First-principles data

PBEsol run on dimolybdenum carbide (Mo2C) (P-31m), (10-10) facet, 18.0 Å thick finished: calculated band gap = 0.0 eV [experiment: bulk Mo2C (hexagonal, L'3 type, P63/mmc): band gap = 0 eV (a metal, no gap)]
HSEsol run on YInGaN3 (P21), (100) surface, 10.6 Å film finished: calculated band gap = 2.3 eV
HSEsol+SOC run on CaY2Cu (P4/mmm), (110) surface, 7.4 Å film finished: calculated band gap = 0.0 eV
HISS run on FeCo2Ni (P4mm) finished: calculated band gap = 0.0 eV
HSE06 run on (0001)-oriented Ag3ZnIn3 surface (P6_3/mmc), 6.7 Å thick finished: calculated band gap = 0.0 eV
HSE06 run on (110)-oriented Ba2CaSeO6 surface (Fm-3m), 5.8 Å thick finished: calculated band gap = 3.1 eV
r2SCAN run on Pb2Sn4ZnHgSe8 (C2/m) finished: calculated band gap = 0.0 eV
HISS run on HfZrAg2, (110) slab, thickness: approx. 7 Å finished: calculated band gap = 0.0 eV
HSE06 run on Au2CuSn3 (C2/m) finished: calculated band gap = 0.0 eV
r²SCAN+D4 run on SrAu2ZnGa (I-4m2), (100) surface, 6.4 Å film finished: calculated band gap = 0.0 eV
r²SCAN+rVV10 run on RuRhCoAl (P3m1) finished: calculated band gap = 0.0 eV
r2SCAN run on Hf5TaC6 (C2/m) finished: calculated band gap = 0.0 eV
r²SCAN0 run on SrCaSn2Te4 (P2/m) finished: calculated band gap = 2.3 eV
DD-r²SCANH+SOC run on Pb2Bi2AsPO10 (P1) finished: calculated band gap = 5.2 eV
PBEsol run on TaW3Mo4 (Immm) finished: calculated band gap = 0.0 eV
HSE06 run on Ni2AuCu8, (001) slab, thickness ≈ 11 Å, indices referred to the ordered cell finished: calculated band gap = 0.0 eV